DFT results

Crystal & Space group & Method & Result \\
\hline
BaAu2Zn9 & I41/amd & DFT (r2SCAN) & reflectance (450 nm) 65 %; reflectance (550 nm) 67 %; reflectance (633 nm) 65 %; reflectance (650 nm) 65 % \\
CrSbS4 & C2/m & r2SCAN+rVV10 & largest spin moment within a sphere 2.68 μB \\